First-principles data

CeN$_{4}$Pm$_{2}$Sm [P2/m] was studied in r2SCAN, where its net moment without the 4f moments of Pm and Sm equals 0.48 μB per formula unit, its magnetisation without the 4f moments of Pm and Sm equals 0.043 T and its spin polarisation at Fermi level percent without the 4f moments of Pm and Sm equals 71.